Simulation summary

Q: What does HSE give for TlAgBi₂SnSe₂S₃ in P3m1, trigonal?
A: The computed lowest direct bandgap is 0.48 eV.

Task: estimate the HSE result for Ge₃Si in Pmc2₁, orthorhombic.
Answer: computed lowest direct bandgap 0.67 eV, computed SOC-corrected band gap 0.55 eV, density 4.61 g/cm^3 and signed distance to the hull of all other phases (positive above) 25 meV per atom

Task: estimate the HSE result for SnGeSe₂ in Cm, monoclinic.
Answer: computed lowest direct bandgap 0.50 eV

Q: What does HSE give for Ge₂SiAs in R3̄m, rhombohedral?
A: The computed lowest direct bandgap is 0.47 eV.

Task: estimate the r2SCAN+U result for VWO₅ in Pmn2₁, orthorhombic.
Answer: computed lowest direct bandgap 1.29 eV

Q: What does r²SCAN give for FeThTe in F4̄3m, cubic (spin polarisation off)?
A: The computed lowest direct bandgap is 0.95 eV.

Task: estimate the HSE result for Cu2CdSiTeS3 in Cm.
Answer: computed lowest direct bandgap 1.84 eV, density 4.76 g/cm^3 and signed distance to the hull of all other phases (positive above) 47 meV per atom

Task: estimate the HSE result for Tl2La2Ag4ThTe8 in C2/m.
Answer: computed lowest direct bandgap 1.99 eV